Calculated properties

With HSE06 on r2SCAN geometries, we obtain for an In atom (bonded to 5 O; 3.78 Å from the defect) at an O vacancy holding one H (charge -1; as H on metal; the missing O was bonded to 2 Ga and 1 Zn; nearest metals Zn at 1.4 Å, Ga at 1.4 Å, Ga at 2.0 Å, Zn at 3.4 Å and Zn at 3.7 Å) in a-InGaZnO4 cooled at a rate of 3 × 10¹² K/s (remark: such values missed their lab check, which had only other elements; a learned potential made the glass; it may ionize in a larger cell; metals trap two of the electrons, and in HSE06 such forms are almost never as stable as charge +1) a quadrupole coupling C_Q of ¹¹⁵In of -145 MHz.
With RPBE//rev-vdW-DF2, we obtain for Ir(CH3C(O)CC(CH3)O)(acac)2 adsorbed on Ir(111) precovered with 23.6 B per nm² (1.61 nm² cell, acac: acetylacetonate) (remark: the same calculation in rev-vdW-DF2 missed its lab check on clean surfaces; the surface itself rearranges; the layer rearranges into a higher form than its reference, and a lower one may exist; the search may have missed a lower arrangement of the layer) a formation energy (against Ir(s), CH4(g), H2O(g) and H2(g)) of 19.56 eV and a change in adsorption energy from the clean surface (positive if weaker) of -2.63 eV.
With CCSD(T)//ωB97X-D3(BJ), we obtain for the TaF4 + Cl channel of gas-phase TaF4Cl dissociation (remark: not checked against measurements) a bond dissociation energy at 0 K of 4.25 eV.
With r2SCAN, we obtain for the C_O-Mg_Al complex in alpha-alumina [R-3c, #167] (charge +1, C1 symmetry, local vibrational mode: the only one) (remark: its lab check passed, but had no case like this; may lie within the host's longitudinal optical band) an isotope shift of the harmonic wavenumber (¹³C in place of ¹²C at the defect's C) of -18.9 cm-1.
With ωB97M-V//r2SCAN+rVV10, we obtain for the reaction N-H* + HfCl4 → N-HfCl3* + HCl on (101) face of α-cristobalite (SiO2) bearing 4.9 NH2 groups per square nanometer (1.63 nm² supercell) (remark: not checked against measurements; the slab has a lower form; the surface is metastable, as it has a lower form) a reaction energy (from the separated reactants to the adsorbed products) of -0.71 eV, a reaction energy (from the separated reactants to the separated products) of -0.44 eV and a desorption energy of the gaseous product of 0.27 eV.
With transition-state theory on r2SCAN+rVV10, we obtain for the reaction HfCl4 → HfCl3* + Cl* (dissociative adsorption) on clean (10-10) facet of wurtzite-phase ZnO (1.34 nm² surface cell) (remark: this method missed its lab check on barriers) a log10 of the rate constant of crossing the barrier in s⁻¹ (from the adsorbed state, 100 °C) of 7.7, a log10 of the rate constant of crossing the barrier in s⁻¹ (from the adsorbed state, 200 °C) of 8.8, a log10 of the rate constant of crossing the barrier in s⁻¹ (from the adsorbed state, 300 °C) of 9.5 and a log10 of the rate constant of crossing the barrier in s⁻¹ (from the adsorbed state, 400 °C) of 10.0.
With PBE0-D4//rev-vdW-DF2, we obtain for solid Zr(C5H5)(NMe2)2Cl (molecular crystal, sp. gr. P21/c, Z(primitive) = 4, assumed isotypic with the Ti analogue) (remark: the same calculation in rev-vdW-DF2 missed its lab check on differences between like compounds) a static sublimation energy (no vibrations) of 84.0 kJ/mol, a sublimation enthalpy at 298 K (estimated as the static energy minus 2RT) of 79.0 kJ/mol and a D4 dispersion part of the static sublimation energy of 83.3 kJ/mol.
With B3LYP-D4/C-PCM, we obtain for the second transition state in the aqueous cleavage of the Si-Si bond of Si(SiH3)(OH)2-SiH3 (a cluster model of silicon) by OH⁻ (3 further explicit waters, etchant at 1 mol/L, associative path; at this point: Si-Si breaks) a Si-Si distance (bond to the leaving group) of 2.676 Å and a magnitude of the imaginary frequency of 67 cm-1.
With ωB97M-V/SMD//B3LYP-D4, we obtain for Si-O bond breaking in silicon oxynitride (modeled by the cluster Si(NH2)3-OSiH3) by H2O with assistance from H3PO4 in aqueous solution (explicit solvation by 3 further H2O, 1 mol dm⁻³ etchant, by an associative mechanism) (remark: this method missed its lab check; probably overstates the barrier, as another protonated group would leave first) a gas-phase electronic part of the Gibbs energy barrier at 25 °C of 215.3 kJ/mol, a continuum solvation part of the Gibbs energy barrier at 25 °C of -110.3 kJ/mol, a zero-point part of the Gibbs energy barrier at 25 °C of -4.7 kJ/mol, a thermal enthalpy part of the Gibbs energy barrier at 25 °C of -1.9 kJ/mol and an entropic (-TΔS) part of the Gibbs energy barrier at 25 °C of 1.8 kJ/mol.
Calculations on an O atom (bonded to 2 In and 2 Zn; 3.99 Å from the defect) at interstitial H (charge +1; as a hydroxyl; nearest metals Ga at 2.4 Å, Zn at 2.5 Å, Ga at 3.2 Å, In at 3.3 Å and In at 3.6 Å) in amorphous mixed oxide of indium, gallium and zinc in the atomic proportions 1:1:2 with r2SCAN (remark: such values missed their lab check; a learned potential made the glass) yield a quadrupole coupling C_Q of ¹⁷O of 2.22 MHz and a field-gradient asymmetry η of 0.67.
Calculations on a shorted capacitor of polar (Pca21) Hf0.5Zr0.5O2 (111) between Ru(0001) electrodes (6 cation planes thick, ordered alloy, hcp Ru strained to fit the film, abrupt single-domain model, polarization counted from cubic fluorite, with Al in place of all the outermost cations and 1/2 O removed for each outermost cation at its top interface, polarized away from the top interface, at the interface that the polarization points toward) with r2SCAN+rVV10 (remark: not checked against measurements) yield a distance from the film's outermost cations to the electrode's first plane of 2.80 Å, a buckling of the electrode's first plane of 0.16 Å, a Bader charge of the nearer half of the electrode of -0.73 e/nm², a mean Bader charge of the film's outermost O of -1.27 e and a greatest height of the film's O beyond its outermost cations of 0.80 Å.
Calculations on the gas-phase dissociation SnMe3(NMe2)⁺ → SnMe3⁺ + NMe2 with ωB97M-V//ωB97X-D3(BJ) (remark: not checked against measurements) yield a dissociation energy at 0 K of 2.02 eV.
With scalar-relativistic Hartree-Fock, we obtain for an isolated system of one neutral argon atom and one neutral strontium atom (ΔE = E_pair − ΣE_atom, lowest electronic state identified) (remark: not checked against measurements) an interaction energy (3.25 Å apart) of 0.347 eV, an interaction energy (3.5 Å apart) of 0.246 eV, an interaction energy (3.75 Å apart) of 0.172 eV and an interaction energy (4 Å apart) of 0.118 eV.
With ωB97M-V//r2SCAN+rVV10, we obtain for the ligand transfer F* + SiCl4 → Cl* + SiFCl3, which hands Cl to a top Al atom (originally bonded to 6 F; already with 2 Cl in place of as many F) on sixfold-coordinated site on the α-AlF3 (01-12) surface (1.92 nm² surface cell) (remark: r2SCAN+rVV10 missed its lab check on barriers; the products lie above the transition state; the saddle covers only part of the step) an activation barrier (from the adsorbed state) of 0.72 eV and a transition-state energy (relative to the separated reactants) of 0.05 eV.
With RPBE ΔSCF on r2SCAN+rVV10 geometries, we obtain for a surface W atom (bonded to 10 W, and to O and C of the adsorbate; level with the adsorbate-free surface's top heavy atom; one of 3 alike) beside intact adsorbed tricarbonyl(2,3-dimethylbutadiene)ruthenium on bare W(110) surface (θ = 0.88 nm⁻²) (remark: its lab check passed, but had no case like this; at best metastable, as a reacted form is lower) a core-level W 4f7/2 binding energy (from the Fermi level, calibrated to one measured line) of 31.37 eV and a core-level W 4f7/2 binding-energy shift (relative to the substrate's own line) of -0.02 eV.
With rev-vdW-DF2, we obtain for the band of the Si-H stretch of SiH bonded to two C and Si (one mode per cell) at the reacting site before the step C2H2(g) → C2H2* (at the two atoms of one dimer (bare Si and bare Si)) on otherwise H-covered 3C-SiC(001)-2×1 (cell area 1.5 nm²) a mean length of the stretching bonds of 1.494 Å.
Calculations on the ZrF3(CO) + F channel of gas-phase ZrF4(CO) dissociation with PBE0-D3(BJ)//ωB97X-D3(BJ) (remark: not checked against measurements) yield a bond dissociation energy at 0 K of 6.12 eV.
Calculations on a technetium substitutional on hafnium in monoclinic HfO2 (total spin moment of 3 μB in the 0 charge state and 2 μB in the -1 charge state) with r2SCAN (remark: such energies were too low in their lab check) yield a vertical emission energy if radiative (electron capture at charge 0) of 0.49 eV and a vertical photoionization energy (electron release from charge -1) of 2.04 eV.
With ωB97M-V//ωB97X-D3(BJ), we obtain for the gas-phase dissociation Ta(NtBu)(NEtMe)⁺ (rearranged) → Ta(NEtMe)⁺ (rearranged) + NtBu (remark: not checked against measurements; a ground state's spin is unsure) a dissociation energy at 0 K of 6.50 eV.
Calculations on a slab model of the monoclinic HfO2 (-111) surface (P21/c, free-standing, 6 cation layers) (bare slab, 2 Sc_Hf + 1 V_O per 44 Å² cell, Sc in the 2nd cation layer) with LDA on r2SCAN+rVV10 geometries (remark: not checked against measurements) yield a solution energy (taking up bixbyite Sc2O3 and giving off monoclinic HfO2) of 0.692 eV per Sc and a change on doping in the vacuum-level step (face near the dopants minus far face) of 0.02 eV.
With r2SCAN ΔSCF on r2SCAN+rVV10 geometries, we obtain for a Ge atom (in F3Ge; bonded to 3 F, and to Cu of the surface) of reacted GeF4 (split into F3Ge (on Cu) and F (on Cu)) on bare Cu(111) surface (θ = 1.14 nm⁻²) (remark: its lab check passed, but had no case like this; a 3p hole stands in for the 3d one; other products may be lower) a core-level Ge 3d5/2 binding energy (from the Fermi level, calibrated to one measured line) of 30.46 eV.
With r2SCAN+rVV10, we obtain for ZrO2:La (6.25 cat%) in the monoclinic P21/c phase with compensating V_O on 1.56% of sites (on a (111) polar-phase template at +3% epitaxial strain, in its own energetically favored orientation, one Zr30La2O63 quasirandom configuration) (remark: not checked against measurements) a shortest edge of the pseudocubic cell of 5.040 Å, a middle edge of the pseudocubic cell of 5.197 Å and a longest edge of the pseudocubic cell of 5.383 Å.
Calculations on aqueous [V(NH3)(H2O)5]³⁺ (octahedral, triplet) with ωB97M-V/SMD//B3LYP-D4 with no outer waters yield a Wiberg bond order from V to ammonia of 0.43, a lowest Wiberg bond order from V to water of 0.33 and a highest Wiberg bond order from V to water of 0.41.
Calculations on an interstitial vanadium atom in silicon (Si) (charge +1, spin 2, about D2d symmetry, nucleus: Si with 4 Si at 2.33 to 2.35 Å, 4.81 Å from the atom with the most spin, mean of 4 alike) with DD-PBE0 on HSE06 geometries (remark: the ground state is unsure) yield a net spin on the atom (in its Voronoi cell) of 0.019 electrons.